DFT results

At the DFT-r2SCAN level, orthorhombic Ca1 La3 Ru1 (#47) shows an optical absorption per unit volume of a small spherical particle in water between 400 and 700 nm of 20 μm²/μm³ and an optical absorption per unit volume of a small spherical particle in water between 700 and 1350 nm of 6.1 μm²/μm³.

At the DFT-r2SCAN level, Na2Fe2OSe2 (I4/mmm) shows an energy separation to the next valence band of the same spin of 0.16 eV.